First-principles data

1. Si₂CGe (space group Pmn2₁), Ga-for-Si substitution (GaSi) (4-fold site), sublattice concentration 1/16: GGA-PBEsol substitution energy -0.5 eV
2. WS₂ (space group P6₃/mmc), Cl-for-S substitution (ClS), sublattice concentration 1/16: GGA-PBE (remark: doubtful: it includes the strain energy of another functional's geometry) substitution energy 1.7 eV
3. In₂AlN₃ (space group P3m1), O-for-N substitution (ON) (site 6 of 6), sublattice concentration 1/18: r²SCAN+rVV10 (remark: doubtful: it includes the strain energy of another functional's geometry) substitution energy -1.6 eV
4. ZrNi₄Zn (space group F4̄3m), Hf-for-Zr substitution (HfZr), sublattice concentration 1/4: MACE-MPA-0 (machine-learned potential) substitution energy -0.1 eV
5. HfTi2N3 (space group P-3m1), C substituting for N (next to 6 Ti), 1 in 12: PET-MAD-S 1.6 (machine-learned potential) substitution energy 1.4 eV
6. Si3C2Ge (space group Pm), P substituting for Ge (site 1 of 2), 1 in 4: PET-OMat-S (machine-learned potential) substitution energy -0.8 eV
7. AgCl (space group R-3m), O substituting for Cl, under +2.4% of biaxial strain in the (111) plane, 1 in 16: GGA-PBEsol substitution energy 1.4 eV
8. HfZrTiN₃ (space group P3m1), O-for-N substitution (ON) (next to 3 Hf and 3 Zr), sublattice concentration 1/12: GGA-PBE substitution energy -1.2 eV
9. ordered Cs₀.₂₅K₀.₇₅Br (space group Im3̄m), Cl-for-Br substitution (ClBr), sublattice concentration 1/16: RPBE (remark: doubtful: it includes the strain energy of another functional's geometry) substitution energy -0.2 eV
10. Ca₃PbF₈ (space group Pm3̄m), S-for-F substitution (SF), sublattice concentration 1/16: PBEsol+D3(BJ) (remark: doubtful: it includes the strain energy of another functional's geometry) substitution energy 6.2 eV
11. rhombohedral BiFeO₃ (space group R3c), Ge-for-Bi substitution (GeBi), sublattice concentration 1/6: AM05 (remark: doubtful: it includes the strain energy of another functional's geometry) substitution energy 0.7 eV
12. Mg₂AsH (space group P4/mmm), Te-for-As substitution (TeAs), sublattice concentration 1/8: PET-OMat-S (machine-learned potential) substitution energy 0.4 eV
13. Hf₃NbN₄ (space group Pm3̄m), O-for-N substitution (ON) (next to 6 Hf), sublattice concentration 1/16: SevenNet-0 (machine-learned potential) substitution energy -0.8 eV
14. InGaScSb₃ (space group I4mm), Hg-for-In substitution (HgIn), sublattice concentration 1/5: GGA-PBEsol (remark: doubtful: it includes the strain energy of another functional's geometry) substitution energy 0.3 eV
15. SnSi₂CGe₂ (space group P3m1), Bi-for-Ge substitution (BiGe) (3-fold site), -2% biaxial strain in the (0001) plane (indexed on the ordered cell), 1 in 8: GGA-PBEsol substitution energy 1.9 eV
16. C16 Zr₂Rh, Au-for-Rh substitution (AuRh), sublattice concentration 1/8: GGA-PBEsol substitution energy 0.4 eV